monoclinic Ca3Mg7Ir4 (C2/m) | r2SCAN | average volume of calcium atoms by Bader partitioning: 14.4 Å³ | average volume of magnesium atoms by Bader partitioning: 8.1 Å³ | average volume of iridium atoms by Bader partitioning: 47.4 Å³
tetragonal TiMnPt6 (P4/mmm) | r2SCAN | average volume of titanium atoms by Bader partitioning: 8.7 Å³ | average volume of manganese atoms by Bader partitioning: 9.8 Å³ | average volume of platinum atoms by Bader partitioning: 16.9 Å³
monoclinic ordered K1.5Na0.5CuP (Pm) | r2SCAN | average volume of potassium atoms by Bader partitioning: 21.7 Å³ | average volume of sodium atoms by Bader partitioning: 11.7 Å³ | average volume of copper atoms by Bader partitioning: 22.4 Å³ | average volume of phosphorus atoms by Bader partitioning: 37.7 Å³
tetragonal Ba8Bi5S (I-4) | r²SCAN+rVV10 | 5p orbital population per Ba atom (occupied states): 6.0 | mean energy of the filled barium 5p states measured from the Fermi level: -13.45 eV | 6s orbital population per Bi atom (occupied states): 1.8 | mean energy of the filled bismuth 6s states measured from the Fermi level: -9.37 eV | 6p orbital population per Bi atom (occupied states): 4.8 | mean energy of the filled bismuth 6p states measured from the Fermi level: -0.83 eV
monoclinic UBr2F2 (C2/m) | r²SCAN+rVV10 | hole effective mass along b: 14 mₑ | effective hole mass along a direction 2° from the a axis: 44 mₑ
tetragonal ZrCd (P4/nmm) | r2SCAN | average volume of zirconium atoms by Bader partitioning: 20.8 Å³ | average volume of cadmium atoms by Bader partitioning: 22.9 Å³
orthorhombic PdAg6Au5 (Immm) | r2SCAN | volume: 17 Å3/atom
Na2BaUF8 (P1) | r²SCAN+U | 2p orbital population per F atom (occupied states): 5.6 | normalized first moment of the occupied F 2p projected density of states about the VBM: -4.32 eV